Calculated properties

formula & symmetry & system & expt. & functional & remark & result \\
\hline
tetragonal Ca5FSb3 & I4/mcm & holes & - & r2SCAN + SOC & The undoped crystal's own electrons and holes change the coefficient by 10 μV/K or more up to 10¹⁹ per cm³ at 900 K, and the second set's often at heavier doping and lower temperature too. Those values hang on the gap, and on giving electrons and holes the same relaxation time. r2SCAN usually makes a gap too narrow. HSE06 gives these bands a gap of 0.81 eV & maximum PF/τ at 300 K with a Seebeck coefficient of at least 100 μV/K in magnitude 2.8 ×10¹⁰ W/(m K² s); maximum PF/τ at 600 K with a Seebeck coefficient of at least 100 μV/K in magnitude 9.6 ×10¹⁰ W/(m K² s) \\
half-Heusler BiHfRh & - & negative charge carriers (e⁻) & - & r2SCAN + SOC & The undoped crystal's own electrons and holes change the coefficient by 10 μV/K or more up to 10¹⁸ per cm³ at 600 K and up to 10¹⁹ at 900 K, and the second set's often at heavier doping and lower temperature too. Those values hang on the gap, and on giving electrons and holes the same relaxation time. HSE06 gives these bands a gap of 0.76 eV & maximum S²σ/τ at 300 K 14 ×10¹⁰ W/(m K² s); maximum S²σ/τ at 600 K 47 ×10¹⁰ W/(m K² s); maximum S²σ/τ at 900 K 75 ×10¹⁰ W/(m K² s) \\
monoclinic AuCsSe3 & C2/c & negative charge carriers (e⁻) & - & HSE06 + SOC & - & maximum S²σ/τ at 300 K 6.4 ×10¹⁰ W/(m K² s); maximum S²σ/τ at 600 K 19 ×10¹⁰ W/(m K² s); maximum S²σ/τ at 900 K 31 ×10¹⁰ W/(m K² s) \\
6H-ZnS & P63mc & - & ZnS (phase not stated): electronic permittivity 5.13 (square of refractive index), refractive index 2.356 (298 K); ZnS (wurtzite, P63mc): size of the birefringence 0.02 & HSE06 & - & optical dielectric constant 5.13; optical refractive index 2.27; optical anisotropy Δn 0.009; reflectance R (hν < E_g) 0.150; electronic polarisability 5.41 Å³ per formula unit \\
Sr2AlSbO6 & Fm-3m & holes & - & r2SCAN + SOC & - & maximum S²σ/τ at 300 K 31 ×10¹⁰ W/(m K² s); maximum S²σ/τ at 600 K 64 ×10¹⁰ W/(m K² s); maximum S²σ/τ at 900 K 83 ×10¹⁰ W/(m K² s) \\
TlInS2 & R-3m & holes & - & HSE06 + SOC & - & S (600 K, doping 1e+18 cm⁻³) 540 μV/K; S (600 K, doping 1e+19 cm⁻³) 343 μV/K; S (600 K, doping 1e+20 cm⁻³) 156 μV/K; S (600 K, doping 1e+21 cm⁻³) 52 μV/K \\
cubic As4Si3 & P-43m & negative charge carriers (e⁻) & - & HSE06 + SOC & - & maximum PF/τ at 900 K with a Seebeck coefficient of at least 100 μV/K in magnitude 38 ×10¹⁰ W/(m K² s) \\
BaZn2O3 & Immm & at 300 K & - & r2SCAN & - & phonon frequency below which 50% of the heat is carried 60 cm⁻¹; phonon frequency below which 90% of the heat is carried 270 cm⁻¹ \\
tetragonal ClLaTe & P4/nmm & holes & - & r2SCAN + SOC & The undoped crystal's own electrons and holes change the coefficient by 10 μV/K or more up to 10¹⁹ per cm³ at 900 K, and the second set's often at heavier doping and lower temperature too. Those values hang on the gap, and on giving electrons and holes the same relaxation time. r2SCAN usually makes a gap too narrow. HSE06 gives these bands a gap of 0.89 eV & maximum S²σ/τ at 300 K 6.0 ×10¹⁰ W/(m K² s); maximum S²σ/τ at 600 K 16 ×10¹⁰ W/(m K² s); maximum S²σ/τ at 900 K 26 ×10¹⁰ W/(m K² s) \\
murdochite-type Mg6MnO8 & - & - & - & r2SCAN+U & without LO-TO splitting & highest-frequency Γ mode without LO–TO splitting 622 cm⁻¹ \\
orthorhombic AsCa2MgP & Cmc21 & - & - & r2SCAN + SOC & - & undoped Seebeck coefficient at 900 K -456 μV/K \\
rhombohedral HfP2S6 & R3 & - & - & r2SCAN+rVV10 and r2SCAN & - & piezoelectric stress coefficient e_33 maximized over crystal orientation 0.06 C/m2; maximum longitudinal piezoelectric strain constant 1.5 pC/N; largest piezoelectric shear constant d 2.9 pC/N; hydrostatic piezoelectric strain coefficient (magnitude) 0.0 pC/N; maximum longitudinal piezoelectric voltage coefficient 17.0 mV m/N; max. thickness-mode k² 0.1 % \\
monoclinic BaO12Sr3Zr4 & Pm & - & - & r2SCAN & - & single-crystal elastic constant C11 271 GPa; single-crystal elastic constant C12 105 GPa; single-crystal elastic constant C13 107 GPa; single-crystal elastic constant C22 278 GPa; single-crystal elastic constant C23 90.3 GPa; single-crystal elastic constant C33 272 GPa \\
stannite CuInSe4Zn2 & - & - & - & r2SCAN + SOC & The undoped crystal's own electrons and holes change the coefficient by 10 μV/K or more up to 10¹⁸ per cm³ at 600 K and up to 10¹⁹ at 900 K, and the second set's often at heavier doping and lower temperature too. Those values, of which some even have their sign reversed, hang on the gap, and on giving electrons and holes the same relaxation time. r2SCAN usually makes a gap too narrow. HSE06 gives these bands a gap of 1.37 eV & σ_a/τ (undoped, 600 K) 0.0084 ×10¹⁸ per Ω m s; σ_a/τ (undoped, 900 K) 0.14 ×10¹⁸ per Ω m s; c-axis electrical conductivity per relaxation time σ/τ of the undoped material at 600 K 0.0073 ×10¹⁸ per Ω m s; c-axis electrical conductivity per relaxation time σ/τ of the undoped material at 900 K 0.12 ×10¹⁸ per Ω m s \\
SrCaSn & Pnma & - & - & r2SCAN & - & ε_s 23.0 \\
orthorhombic RhSiTi & Pnma & - & - & r2SCAN & - & one-dimensional r.m.s. amplitude of vibration of titanium atoms at 298 K 0.076 angstrom; one-dimensional r.m.s. amplitude of vibration of rhodium atoms at 298 K 0.062 angstrom; one-dimensional r.m.s. amplitude of vibration of silicon atoms at 298 K 0.069 angstrom \\
hexagonal F3RbZn & - & - & - & r2SCAN & - & strongest infrared line wavenumber 203 cm⁻¹; band strength A of the most intense IR absorption 255 km/mol; summed IR intensity ΣI_IR 971 km/mol; highest polar LO phonon frequency 478 cm⁻¹ \\
orthorhombic Al2EuS4 & Cccm & 300 K & - & r2SCAN & - & κ_lat 4.1 W/(m K); phonon thermal conductivity of the isotopically pure crystal 4.1 W/(m K); lattice thermal conductivity of a polycrystal with 100 nm grains 3.0 W/(m K); lattice contribution to the thermal diffusivity 2.6 mm²/s; heat capacity at constant volume (C_v) 1.55 MJ/(m³ K); heat-capacity-weighted mean anharmonic linewidth relative to frequency (%) 1.7 \\
orthorhombic LaO3Pt & Pbcm & - & - & r2SCAN & - & average volume per atom 15.0 Å3/atom \\
monoclinic Dy2O6S & C2/c & 600 K & - & r2SCAN & - & median mean free path of heat-carrying phonons 4.2 nm; v_median of heat-carrying phonons 2.2 km s⁻¹; median phonon lifetime (heat-carrying modes) 2.2 ps \\
orthorhombic B3CaCrO7 & Cmme & - & - & r2SCAN+U & - & r.m.s. amplitude of vibration of boron parallel to the a axis at 298 K 0.063 angstrom; root mean square displacement (RMSD) of B along the crystallographic b axis at 298 K 0.057 angstrom; rms displacement of B along c at 298 K 0.057 angstrom; r.m.s. amplitude of vibration of oxygen parallel to the a axis at 298 K 0.071 angstrom; root mean square displacement (RMSD) of O along the crystallographic b axis at 298 K 0.060 angstrom; rms displacement of O along c at 298 K 0.058 angstrom \\
monoclinic Li2P2S6 & C2/m & holes & - & HSE06 + SOC & - & S (300 K, doping 1e+18 cm⁻³) 559 μV/K; S (300 K, doping 1e+19 cm⁻³) 364 μV/K; S (300 K, doping 1e+20 cm⁻³) 194 μV/K; S (300 K, doping 1e+21 cm⁻³) 86 μV/K \\
tetragonal BiIO & - & - & - & r2SCAN + SOC & - & undoped thermopower S at 900 K with relaxation time inversely proportional to the DOS -837 μV/K \\
Sr2Cu2TeSeF2 & P4mm & - & - & r2SCAN & - & optical dielectric constant 5.69; ionic contribution to the dielectric constant 6.79; optical refractive index 2.39; optical anisotropy Δn 0.418; reflectance R (hν < E_g) 0.168; electronic polarisability 22.6 Å³ per formula unit \\